ZnCd2Cl6, sheet by HSE06 -> EA 2.9 eV